r2SCAN meta-GGA run on amorphous ternary oxide containing indium and gallium in a mole ratio of 1 to 2, Ga atom (with a share of the trapped electrons; neighbours O at 1.87, 1.97 and 1.99 Å; nearest metal Ga at 2.67 Å; 1.71 Å from the defect) at an O vacancy (charge 0; the missing O was bonded to 3 Ga; nearest metals Ga at 1.6 Å, Ga at 1.7 Å, Ga at 2.3 Å, Ga at 2.9 Å and Ga at 3.1 Å) (remark: a learned potential made the glass) finished: defect-induced increase in the s-electron population of the atom's sphere = 0.09